| formula | system | theory | remark | log10(k<sub>max</sub> / s⁻¹) at 300 °C in 100 Pa N<sub>2</sub>, with k<sub>max</sub> an upper bound on the rate constant |
|---|---|---|---|---|
| the gas-phase reaction CFCOH → CFCO + H | - | a collision-limit estimate on ωB97M(2)//PBE0-D3(BJ) with Lindemann falloff | not checked against measurements | -11.5 |
| the gas-phase reaction Br2 → 2 Br | - | a collision-limit estimate on CCSD(T)//PBE0-D3(BJ) with Lindemann falloff | not checked against measurements | -9.2 |
| the gas-phase reaction CH3C(CH2)CCH → CH2CCCH + CH3 | - | a collision-limit estimate on CCSD(T)//PBE0-D3(BJ) with Lindemann falloff | not checked against measurements | -16.0 |
| gas-phase reaction AlH2I → AlH2 + I | - | a collision-limit estimate on ωB97M-V//PBE0-D3(BJ) with Lindemann falloff | not checked against measurements | -19.5 |
| gas-phase reaction NiI2 → NiI + I | - | a collision-limit estimate on PBE0-D3(BJ) with Lindemann falloff | not checked against measurements; spin-orbit coupling is treated only roughly | -11.0 |
| gas-phase reaction AlH(CH3)I → Al(CH3)I + H | - | a collision-limit estimate on ωB97M-V//PBE0-D3(BJ) with Lindemann falloff | not checked against measurements | -15.9 |
| gas-phase reaction AlH(CH3)F → AlHF + CH3 | - | a collision-limit estimate on CCSD(T)//PBE0-D3(BJ) with Lindemann falloff | not checked against measurements | -14.6 |
| gas-phase reaction MoOCl2 → MoCl2 + O | - | a collision-limit estimate on r2SCAN-D4//PBE0-D3(BJ) with Lindemann falloff | not checked against measurements | -45.3 |
| gas-phase reaction ZrCpCl3 → ZrCl3 + Cp | - | a collision-limit estimate on PBE0-D3(BJ) with Lindemann falloff | not checked against measurements | -17.9 |
| gas-phase reaction MoO2I → MoO2 + I | - | a collision-limit estimate on ωB97M(2)//PBE0-D3(BJ) with Lindemann falloff | not checked against measurements | -16.5 |
| the gas-phase reaction Rh2Cl2(CO)4 → Rh2Cl2(CO)3 + CO | - | a collision-limit estimate on ωB97M-V//PBE0-D3(BJ) with Lindemann falloff | not checked against measurements | 1.3 |
| the gas-phase reaction TaI3 → TaI2 + I | - | a collision-limit estimate on CCSD(T)//PBE0-D3(BJ) with Lindemann falloff | not checked against measurements; a ground state's spin is unsure | -15.3 |
| gas-phase reaction CH3CH2C(O)CHCHCCH → CHCCHCHCO + C2H5 | - | a collision-limit estimate on ωB97M(2)//PBE0-D3(BJ) with Lindemann falloff | not checked against measurements | -9.0 |
| gas-phase reaction CH3CHNC(CH3)NC(CH2)CH3 → CH3CHNCNC(CH2)CH3 + CH3 | - | a collision-limit estimate on ωB97M(2)//PBE0-D3(BJ) with Lindemann falloff | not checked against measurements | -12.4 |
| the gas-phase reaction Rh(EtCp)(chd) → Rh(cyclo[CH2CHCHCHCHCH]) + cyclo[C(CH2CH3)CHCH2CHCH] | chd: 1,3-cyclohexadiene | transition-state theory on r2SCAN-D4//PBE0-D3(BJ) with Lindemann falloff | the same calculation in ωB97M-V missed its lab check on main-group rates; the saddle lies below the separated products; a ground state's spin is unsure; a bond opens before this saddle, over an unknown barrier | -11.9 |
| gas-phase reaction CH3CHNC(CH3)NC(CH2)CH3 → CH3C(CH2)NCCH3 + CH3CHN | - | a collision-limit estimate on PBE0-D3(BJ) with Lindemann falloff | not checked against measurements | -9.2 |
| gas-phase reaction CH3CH2CHCH2 → CH2CHCH2 + CH3 | - | a collision-limit estimate on CCSD(T)//PBE0-D3(BJ) with Lindemann falloff | not checked against measurements; the program warned about an electronic state | -10.0 |
| the gas-phase reaction RuCl3 → RuCl2 + Cl | - | a collision-limit estimate on PBE0-D3(BJ) with Lindemann falloff | not checked against measurements; spin-orbit coupling is treated only roughly | -9.2 |
| gas-phase reaction WO2F2 → WO2F + F | - | a collision-limit estimate on PBE0-D3(BJ) with Lindemann falloff | not checked against measurements | -35.1 |
| the gas-phase reaction MoH2(EtCp)2 → Mo(EtCp)2 + H2 | - | a collision-limit estimate on ωB97M-V//PBE0-D3(BJ) with Lindemann falloff | not checked against measurements; the products need a change of spin | 6.7 |
| gas-phase reaction CH3NCH2 → CH2NCH2 + H | - | a collision-limit estimate on CCSD(T)//PBE0-D3(BJ) with Lindemann falloff | not checked against measurements | -17.2 |
| gas-phase reaction Al(N(CH3)2)2(Me-amd) → Al(CH3NCH2)(N(CH3)2)(Me-amd) + H | Me-amd: N,N'-dimethylacetamidinate | a collision-limit estimate on ωB97M-V//PBE0-D3(BJ) with Lindemann falloff | not checked against measurements | -16.0 |
| gas-phase reaction CH3 → CH2 + H | - | a collision-limit estimate on ωB97M(2)//PBE0-D3(BJ) with Lindemann falloff | not checked against measurements | -30.3 |
| gas-phase reaction TaCp(CO)4 → Ta(CO)4 + Cp | - | a collision-limit estimate on ωB97M(2)//PBE0-D3(BJ) with Lindemann falloff | not checked against measurements | -30.0 |
| gas-phase reaction SiH3Cl → SiH2Cl + H | - | a collision-limit estimate on ωB97M-V//PBE0-D3(BJ) with Lindemann falloff | not checked against measurements | -20.9 |
| gas-phase reaction SiI3CH3 → SiI2CH3 + I | - | a collision-limit estimate on CCSD(T)//PBE0-D3(BJ) with Lindemann falloff | not checked against measurements | -9.3 |
| gas-phase reaction MoOF3 → MoF3 + O | - | a collision-limit estimate on ωB97M(2)//PBE0-D3(BJ) with Lindemann falloff | not checked against measurements | -38.3 |
| gas-phase reaction MoOF2 → MoOF + F | - | a collision-limit estimate on CCSD(T)//PBE0-D3(BJ) with Lindemann falloff | not checked against measurements | -34.2 |
| gas-phase reaction Hf(N(CH3)2)3Cp → Hf(N(CH3)2)2Cp + N(CH3)2 | - | a collision-limit estimate on ωB97M(2)//PBE0-D3(BJ) with Lindemann falloff | not checked against measurements | -14.7 |
| gas-phase reaction Al(CH3CH(CH2)CH3)2Cl → Al(CH3CH(CH2)CH3)2 + Cl | - | a collision-limit estimate on ωB97M(2)//PBE0-D3(BJ) with Lindemann falloff | not checked against measurements | -30.2 |
| gas-phase reaction HfF4 → HfF3 + F | - | a collision-limit estimate on ωB97M-V//PBE0-D3(BJ) with Lindemann falloff | not checked against measurements | -43.1 |
| the gas-phase reaction cyclo[C(O)CH2CHCHCHCHCHCH] → cyclo[C(O)CH2CHCHCHCHCCH] + H | - | a collision-limit estimate on ωB97M(2)//PBE0-D3(BJ) with Lindemann falloff | not checked against measurements; a species has a lower, rearranged form | -20.6 |